r²SCAN+U+rVV10 predicts that the (100) surface of NH4V(NH3)O(PO4) (P21) (ending in H over H and H) has a surface formation energy of 0.26 J/m^2.

r²SCAN gives the (103) surface of Sr3V2H2O5 (Immm) (ending in half a plane of O over Sr) a surface formation energy of 1.42 J/m^2.

r²SCAN predicts that the (101) surface of Sr2LaPt (P4/nmm) (ending in SrLa over Pt) has a surface formation energy of 0.64 J/m^2.

r²SCAN gives a (10-1) slab of YRuO4 (P21/c) (Y-terminated, with RuO beneath) a surface formation energy of 1.47 J/m^2.

r²SCAN gives a (100) slab of Rh3P2 (P-4m2) (terminated by a half layer of RhP, with Rh2P beneath) a surface formation energy of 1.61 J/m^2.

r²SCAN gives a (0001) slab of LaVGe3 (P63/mmc) (terminated by a half layer of V, with LaGe3 beneath) a surface formation energy of 1.30 J/m^2.

r²SCAN gives a (001) slab of chalcopyrite ZnGeAs2 (terminated by a half layer of As, with ZnGe beneath) a surface formation energy of 0.82 J/m^2.

r²SCAN predicts that a (001) slab of NaMgAs (P4/nmm) (Na-terminated, with As beneath) has a surface formation energy of 0.32 J/m^2.

r²SCAN+rVV10 gives the (111) surface of GdTe2 (P4/nmm) (ending in Gd over Te) a surface formation energy of 0.53 J/m^2.

r²SCAN predicts that a (110) slab of half-Heusler YPdBi (F-43m) (YPdBi-terminated, with YPdBi beneath) has a surface formation energy of 1.12 J/m^2.

r²SCAN predicts that a (100) slab of Y2RuZn (P4/mmm) (terminated by a half layer of Y, with RuZn beneath) has a surface formation energy of 1.66 J/m^2.

r²SCAN predicts that a (100) slab of ordered BeSiAs1.5P0.5 (C2) (terminated by a half layer of As, with BeSi beneath) has a surface formation energy of 1.29 J/m^2.